Gd4Ni4Si7 in Cmcm by r2SCAN → ΔEf -0.8 eV atom⁻¹
paratellurite (tellurium dioxide) by r2SCAN → ΔEf -1.1 eV atom⁻¹ [experiment: formation enthalpy = -77.69 kcal/mol (298 K)]
ZrW8Al in R3m by PBE → ΔEf 0.0 eV atom⁻¹
Sn2Ca2SrBa in Pmn21 by PBE → ΔEf -0.7 eV atom⁻¹
V2Cr2O7 in P-1 by r²SCAN+U → ΔEf -2.4 eV atom⁻¹
NiPdO2 in P63/mmc by r2SCAN → ΔEf -0.9 eV atom⁻¹
Ir2Mn in Pnma by r2SCAN → ΔEf -0.2 eV atom⁻¹
Cr2CsOS2 in Pmma by r2SCAN → ΔEf -1.5 eV atom⁻¹
Bi3Au2TiLa3 in P63/mcm by r²SCAN+rVV10 → ΔEf -0.9 eV atom⁻¹
Bi2InKCs2 in Ibam by PBE → ΔEf -0.4 eV atom⁻¹
UGeAs in I4/mmm by r2SCAN → ΔEf -0.7 eV atom⁻¹
Fe2Bi2Sr3O9 in I4/mmm by r²SCAN+U → ΔEf -2.1 eV atom⁻¹